DFT results

At the SevenNet-l3i5 (machine-learned potential) level, selenium on the bromine site in Br2ClY [#12] (1 in 16) (remark: doubtful: it includes the strain energy of another functional's geometry) shows an energy of substitution of 2.2 eV. At the r²SCAN level, cadmium on the gallium site (site 2 of 3) in AlGa3In4Sb8 [#8] (1 in 6) shows an energy of substitution of 0.5 eV.